Simulation summary

Fe10CoPd (space group C2/m), -1% uniaxial strain along [010] by r²SCAN => net moment 2.49 μB per atom
monoclinic SnIn7Pt4Rh2 (space group #6), -0.8% [100] uniaxial strain by r2SCAN+SOC => density of states within about 0.4 eV of the Fermi level 0.461 states/eV per atom
orthorhombic Nb2TaSiGe (space group #26) by PBEsol => volume 15.9 Å³ per atom
orthorhombic InTi3 (space group #63) by PET-OMat-S (machine-learned potential) => volume 18.2 Å³ per atom
monoclinic RuRbS2 (space group #15), under an applied pressure of 1.5 GPa by HSE06 (remark: doubtful: the average over energy may be far from the value at the Fermi level itself, and can even change the other way) => density of states within about 0.2 eV of the Fermi level 0.175 states/eV per atom
LuIrAl (space group P-62m) by LDA => density of states within about 0.2 eV of the Fermi level 0.618 states/eV per atom
tetragonal CoRhCaP2 (space group #119) by PBEsol (remark: without LO-TO splitting) => top optical phonon 373 cm⁻¹
orthorhombic Ni3CoPt4Mn (space group #44), biaxially strained by +3% in the (001) plane by HSE06 => calculated band gap 0.00 eV
hexagonal Al5Cr (space group #189) by HSE06 => net moment 0.46 μB per atom
tetragonal CuMgP (space group #129) by HSE12 => bulk modulus 97 GPa
rhombohedral ZrBiLaSrO6 (space group #146) by HSE06 => calculated band gap 4.58 eV
tetragonal GaTi3 (space group #139) by r²SCAN => density 5.451 g/cm³, mean distance to the nearest neighbour 2.757 Å, lattice constant a 3.899 Å, lattice constant c 8.548 Å, mean distance from the Ga site to its 12 nearest neighbours 2.848 Å
orthorhombic InCuSbSe4 (space group #74), keeping the CuInSbS4 lattice by LDA+U => density of states within about 0.4 eV of the Fermi level 0.256 states/eV per atom
hexagonal PdNiSrSi (space group #187) by WC => energy of formation -0.61 eV per atom
hexagonal PdUGe (space group #189) by optB88-vdW+SOC => net moment 0.72 μB per atom
Tl2CdZnF6 (space group Fm-3m) by PBEsol => bulk modulus 77 GPa